First-principles data

r2SCAN meta-GGA predicts that RuCuTeO6 [C2/c, no. 15] has a volume of 11.2 Å³/atom.